- CaCu3O4 [Pm-3n, No. 223]: r²SCAN+U free path beyond which half of the heat is carried at 300 K by the Boltzmann equation in r2SCAN+U 57.9 nm, share of the heat-carrying phonons' scattering that is by four-phonon collisions at 300 K by the Boltzmann equation in r2SCAN+U 4.0 %
- ZnV3O8 [Iba2]: r²SCAN+U free path beyond which half of the heat is carried at 300 K by the Boltzmann equation in r2SCAN+U 17.0 nm, share of the heat-carrying phonons' scattering that is by four-phonon collisions at 300 K by the Boltzmann equation in r2SCAN+U 17.0 %
- HfVO4 [C2/m, No. 12]: r²SCAN+U free path beyond which half of the heat is carried at 300 K by the Boltzmann equation in r2SCAN+U 54.6 nm, share of the heat-carrying phonons' scattering that is by four-phonon collisions at 300 K by the Boltzmann equation in r2SCAN+U 8.0 %
- β-chromium phosphate: r²SCAN+U free path beyond which half of the heat is carried at 300 K by the Boltzmann equation in r2SCAN+U 74.4 nm, share of the heat-carrying phonons' scattering that is by four-phonon collisions at 300 K by the Boltzmann equation in r2SCAN+U 2.9 %, share of the lattice thermal conductivity in r2SCAN+U at 300 K that is left in grains of 50 nm 41.3 %